First-principles data

carbon (Fd-3m), F<sub>C</sub>, charge +1 by DFT-HSE06 (remark: from a small supercell, whose images affect the defect strongly) -> d<sub>NN</sub>(F–C) 1.43 angstrom, k<sub>stretch</sub>(F–C) for the nearest C 7.1 eV/Å², 2nd to 4th shortest F–C interatomic distance 1.93 angstrom, F–C stretching force constant for the 2nd to 4th nearest C atoms 2.0 eV/Å²